atomic O adsorbed on Si/Ti-terminated C54-TiSi2(131) (axes a < b < c) | rev-vdW-DF2 | minimum adsorbate–surface O–Si distance 1.70 Å | minimum adsorbate–surface O–Ti distance 2.04 Å